- monoclinic HfO2 (P21/c), interstitial W, charge 0, atom: W with 6 O at 2.07 to 2.26 Å and 4 Hf at 2.60 to 2.83 Å, part of the defect: PBEsol ΔSCF on r²SCAN geometries (remark: such values missed their lab check, which had only other elements; the ground state's spin is unsure) W 4f BE shift referenced to the tungsten-on-hafnium defect with charge +2 -5.56 eV